First-principles data

compound, space group, functional, result
VF4, I41md, r2SCAN+U, maximum local moment m_max 0.75 Bohr magnetons; volume magnetization μ0M 0.19 T; min(E_non-FM) − EFM 2 meV per magnetic atom
SiU2, "Pnma, orthorhombic", r²SCAN, maximum local moment m_max 1.74 Bohr magnetons; volume magnetization μ0M 0.00 T; absolute value of the spin polarization at EF 0.0 %; min(E_non-FM) − EFM -5 meV per magnetic atom